{"compound": "(0001) SrC18 surface", "space_group": "P-62m, no. 189", "system": "top layer 6 C, then Sr and, on the other side, top layer 6 C, then 6 C and Sr", "method": "r2SCAN+rVV10", "average surface energy of the two slab faces [J/m2]": 0.22, "E_cleav [meV/Å²]": 27.3, "azimuthally averaged mean surface stress (tensile > 0) [N/m]": 0.0}
{"compound": "(11-1) Ag2Ga2Te3S surface", "space_group": "C2, no. 5", "system": "top layer AgTe, then Ga and, on the other side, top layer Ag, then Te", "method": "r2SCAN+rVV10", "average surface energy of the two slab faces [J/m2]": 0.42, "azimuthally averaged mean surface stress (tensile > 0) [N/m]": 0.6}
{"compound": "YCo2Ge2", "space_group": "I4/mmm", "system": "(001) surface, ending in Ge over 2 Co and, on the other side, ending in Y over Ge", "method": "r2SCAN", "average surface energy of the two slab faces [J/m2]": 1.45, "azimuthally averaged mean surface stress (tensile > 0) [N/m]": 0.3}
{"compound": "(001) Ta4NiP surface", "space_group": "P4/mcc, no. 124", "system": "top layer NiP, then 4 Ta and, on the other side, top layer 4 Ta, then NiP", "method": "r2SCAN", "average surface energy of the two slab faces [J/m2]": 2.70, "azimuthally averaged mean surface stress (tensile > 0) [N/m]": 2.6}